First-principles data

MgZn2O3 (Imm2), Al on Mg's site, in the growth that favours it most by r2SCAN with HSE06 band edges => energy of defect formation with the Fermi level at the gap centre -1.08 eV